DFT results

r2SCAN + spin-orbit coupling run on tetragonal Ca2MgBiN in P4/mmm, No. 123, electron carriers (remark: The undoped crystal's own electrons and holes change the coefficient by 10 μV/K or more up to 10¹⁹ per cm³ at 300 K, up to 10¹⁹ at 600 K and up to 10²⁰ at 900 K, and the second set's often at heavier doping and lower temperature too. Those values, of which some even have their sign reversed, hang on the overlap, and on giving electrons and holes the same relaxation time. r2SCAN can close a real gap. HSE06 gives these bands no gap) finished: absolute Seebeck coefficient S(T = 300 K) at doping level N = 1e+18 cm⁻³ = 20 uV/K, absolute Seebeck coefficient S(T = 300 K) at doping level N = 1e+19 cm⁻³ = 5 uV/K, absolute Seebeck coefficient S(T = 300 K) at doping level N = 1e+20 cm⁻³ = -34 uV/K
r2SCAN + spin-orbit coupling run on pyrochlore La2Hf2O7 in Fd-3m, holes finished: absolute Seebeck coefficient S(T = 300 K) at doping level N = 1e+18 cm⁻³ = 568 uV/K, absolute Seebeck coefficient S(T = 300 K) at doping level N = 1e+19 cm⁻³ = 372 uV/K, absolute Seebeck coefficient S(T = 300 K) at doping level N = 1e+20 cm⁻³ = 195 uV/K, absolute Seebeck coefficient S(T = 300 K) at doping level N = 1e+21 cm⁻³ = 112 uV/K